Formula & Space group & Case & Method & Remark & Formation enthalpy [eV] \\
\hline
Al1 S3 Y4 & Cmmm, no. 65 & neutral vacancy on the aluminum sublattice, 32-atom cell, μ$_{i}$ = μ$_{i}$(pure element) & LDA & doubtful: it includes the strain energy of another functional's geometry & 1.13 \\
Pt3 Rh1 Sb8 & R$\bar{3}$, no. 148 & neutral vacancy on the platinum sublattice, 24-atom cell, μ$_{i}$ = μ$_{i}$(pure element) & WC & - & 2.94 \\